Computed values

The band of the Al-O stretch of O bonded to Al, Ga and In (mixed with the In-O stretch of O bonded to Al, Ga and In; the lower in wavenumber of 2 such; one mode per cell) at the reacting site after the step O-H* + O-AlMe2* → (O)2AlMe* + CH4 (earlier: AlMe3 monomer binds at O-H and loses Me as CH4) on amorphous InGaZnO4 with a surface OH density of 6.9 nm⁻² (lateral cell size 1.2 nm²) was studied in rev-vdW-DF2 (remark: one small patch, and a learned potential made the glass; the product may have lower forms), where its average length of the stretching bonds equals 1.843 Å.
An ordered monolayer of the phosphonic acid C11H26NO3P (R-PO(OH)2 → RPO3H* + ½ H2, R = 11-aminoundecyl) on bare Cu(100) (5.26 molecules per nm², 2 per cell) was studied in r2SCAN+rVV10 on rev-vdW-DF2 geometries (remark: not checked against measurements), where its WF of the uncoated surface equals 4.66 eV.
Ca replacing Al paired with Be replacing Al in aluminium nitride (charge -1, spin 1/2, about C1 symmetry, nucleus: N with 1 Be at 1.80 Å and 3 Al at 1.88 to 1.89 Å, 2.62 Å from the atom with the most spin) was studied in DD-PBE0 on HSE06 geometries, where its ¹⁴N Fermi contact hyperfine constant equals 14.9 MHz, its ¹⁴N dipolar HFCC A_dip (A∥ = A_iso + 2A_dip) equals 5.92 MHz, its ¹⁴N quadrupole coupling constant e²qQ/h equals 0.55 MHz and its N↑ − N↓ in the atom's Voronoi cell equals 0.110 electrons.
Within HSE06-D3(BJ)//r2SCAN+rVV10 with a ωB97M-V cluster correction, the reaction Br* + H* → HBr(g) (recombinative desorption) at the two atoms of one dimer (Ge-Br and Ge-H) on Cl/Ge(001)-(2×1), Cl-covered everywhere but the reaction site (2.56 nm² slab cell) (remark: r2SCAN+rVV10 missed its lab check on barriers) is found to have an E_act of 1.74 eV, a reverse barrier height with respect to the products in their adsorbed state of 0.21 eV and an overall barrier height, largest energy difference between any state and a later, higher one, counting desorption of 2.19 eV.
A Cu interstitial paired with Sn replacing Hf in monoclinic hafnium(IV) oxide (P21/c) (charge 0, spin 1/2, about C1 symmetry, nucleus: O with 3 Hf at 2.12 to 2.26 Å and 1 Sn at 2.21 Å, 2.21 Å from the atom with the most spin) was studied in r2SCAN on HSE06 geometries (remark: this charge is never the stable one; in a test radical the isotropic part was over 25% off the all-electron value), where its isotropic hyperfine parameter a for ¹⁷O equals -57.0 MHz and its anisotropic ¹⁷O hyperfine coupling constant b (A∥ = a + 2b) equals -6.65 MHz.
the second TS of Si-N bond breaking in the Si₃N₄ model cluster Si(NHSiH3)(NH2)2-NH2 by HF together with HCl in aqueous solution (3 further explicit waters, etchant at 1 mol/L, its parts already together, associative path; at this point: 2 H transfers) was studied in B3LYP-D4/C-PCM, where its silicon–nitrogen separation along the bond to the leaving group equals 1.701 Å and its absolute value of the imaginary frequency equals 670 cm⁻¹.
the gas-phase silylation Cu(dmap)2 + Si2H6 → Cu(SiH3)(dmap) + SiH3OCH(CH2N(CH3)2)(CH3) (dmap: 1-dimethylamino-2-propoxide) was studied in r2SCAN-D4//ωB97X-D3(BJ) (remark: not checked against measurements), where its enthalpic barrier at 298 K from infinitely separated reactants along the doublet reaction path equals 24.5 kJ mol⁻¹.
the reaction Co(acac)3* → Co(CH3C(O)CHC(CH2)O)(acac)2* + H* on Co/Si-terminated CoSi(100) precovered with 3.8 I per nm² (1.56 nm² cell, acac: acetylacetonate) was studied in rev-vdW-DF2 (remark: the search may have missed a lower arrangement of the layer), where its C-H bond length in the transition state (breaking bond) equals 1.55 Å, its ν‡ (magnitude of the imaginary frequency, fixed slab) equals 1002 cm⁻¹, its net atomic Bader charges summed over the adsorbate in the transition state equals -0.83 e and its ΔZPE‡ (forward) equals -0.15 eV.
Within PBEsol, Hf on Nb's site in Nb (Im-3m) (remark: this method makes the host too soft in shear; a doubtful electronic state; this method missed its lab check) is found to have a formation energy sensitivity to equibiaxial tensile strain in the (110) plane, ∂E_form/∂ε of -19 meV/% and a dE_f/dε (uniaxial stress ∥ [100], tensile ε > 0) of -12 meV/%.
Within HSE06 on r2SCAN geometries, an O atom (bonded to 3 In and 1 Ga; 3.65 Å from the defect) at an O vacancy (charge +2; the missing O was bonded to 4 In; nearest metals In at 2.1 Å, In at 2.2 Å, In at 2.5 Å, In at 2.7 Å and In at 3.0 Å) in non-crystalline In–Ga–Zn oxide with [In]:[Ga]:[Zn] = 10:1:1 (remark: such values missed their lab check; a learned potential made the glass; includes a lasting rearrangement of the glass) is found to have a C_Q (e²qQ/h) of ¹⁷O of 2.09 MHz.
Y replacing Ba in rhombohedral barium metatitanate was studied in HSE06 (remark: not converged with the cell's size; this method missed its lab check on levels), where its zero-phonon line for hole capture in charge state 0 equals 3.57 eV, its relaxation energy E_rel (hole capture, initial charge 0) equals 0.97 eV, its avg. phonon energy (h⁺ capture at q = 0) equals 80 meV, its lower limit of the Huang-Rhys parameter for hole capture at q = 0 equals 12.2, its classical energy barrier for hole capture by multiphonon emission at charge 0 equals 1.74 eV and its luminescence band maximum for radiative capture of a hole by the defect with charge 0 equals 2.60 eV.
Within HSE06 ΔSCF, an As atom (bonded to 1 Al at 2.43 Å and 3 Ga at 2.45 to 2.48 Å; 4.1 Å from the defect's centre; 4.9 Å into the Al0.25Ga0.75As from the interface) at Ga on As's site (charge -1; spin moment 1 μB; 4.9 Å into the Al0.25Ga0.75As from the interface) in a stack of pseudomorphic Al0.25Ga0.75As on GaAs(001) (remark: atoms' shifts narrowly missed their lab check; one small model of the interface; the alloy is an ordered stand-in; the mean of any spin-split line; not converged with the cell's size; includes this model's interface dipole) is found to have an As 3d core-level shift relative to the mean binding energy inside defect-free GaAs of -0.42 eV.
Within r2SCAN ΔSCF on r2SCAN+rVV10 geometries, a surface O atom (bonded to 3 La, and to Si of the adsorbate; 0.1 Å below the adsorbate-free surface's top heavy atom) beside reacted SiH2I2 (split into H2ISi (on O) and I (on La)) on hexagonal La2O3(0001) hydroxylated to 10.0 OH groups/nm² (adsorbed at an areal density of 0.83/nm²) (remark: its lab check passed, but had no case like this; one of several forms of this termination; the surface is metastable, as it has a lower form; the substrate's O line converged slowly; other products may be lower) is found to have an O 1s initial-state shift vs. the substrate line of 0.93 eV.
Ru replacing Ti in rutile (titanium(IV) oxide) (charge +3, spin 1/2, about Cs symmetry, nucleus: O with 1 Ru at 1.84 Å and 2 Ti at 2.11 to 2.14 Å, 1.84 Å from the atom with the most spin, mean of 4 alike) was studied in PBEsol on HSE06 geometries, where its isotropic hyperfine parameter a for ¹⁷O equals -0.77 MHz, its anisotropic ¹⁷O hyperfine coupling constant b (A∥ = a + 2b) equals -14.4 MHz, its ¹⁷O nuclear quadrupole coupling e²Qq/h equals -3.08 MHz and its N↑ − N↓ in the atom's Voronoi cell equals 0.080 electrons.
Within rev-vdW-DF2, the reaction CCO* → CO* + C* on Rh(100) is found to have a transition-state C–C bond length for the bond being broken of 1.69 Å, a ν‡ (magnitude of the imaginary frequency, fixed slab) of 421 cm⁻¹, a net atomic Bader charges summed over the adsorbate in the transition state of -0.62 e and a ΔZPE‡ (forward) of -0.08 eV.
An N atom (bonded to 2 C and Zr) of intact adsorbed Zr(NEtMe)4 on bare cubic TaN(100), distorted (coverage 0.65 per nm²) was studied in r2SCAN ΔSCF on r2SCAN+rVV10 geometries (remark: its lab check passed, but had no case like this; the thin slab distorts; the surface is metastable, as it has a lower form; the slab is probably too thin, so it may be 0.4 eV off; the hole is probably overscreened in this small cell; a charge-transfer final state, so the main line may lie higher), where its binding energy of the N 1s photoemission line (zero at the Fermi level, calibrated using one measured line) equals 398.76 eV, its N 1s CLS relative to the substrate component equals 0.34 eV and its final-state (screening) contribution to the N 1s binding energy shift from the substrate line equals 1.46 eV.